Computed values

Formula  Symmetry  System  Functional  Remark  Ordinary weak-field Hall coefficient at 295 K (negative if electron-like) [×10⁻¹⁰ m³/C]
Ag2ScAl  Fm-3m  r2SCAN structure  PBEsol + Boltzmann transport with a constant mean free path  the same calculation in r2SCAN missed its lab check  2.85